At the HSE06 hybrid DFT level, Sc at an interstitial site (Sc_{i}) in Si-I (charge 0, spin 3/2, about Td symmetry, nucleus: Si with 4 Si at 2.35 to 2.36 Å, 8.06 Å from the atom with the most spin, mean of 24 alike) (remark: the ground state is unsure; sensitive to the k-mesh; the isotropic part lacks core polarization) shows a principal ²⁹Si hyperfine value (smallest in size) of -3.82 MHz, a principal ²⁹Si hyperfine value (middle in size) of -3.89 MHz and a principal ²⁹Si hyperfine value (largest in size) of -4.06 MHz.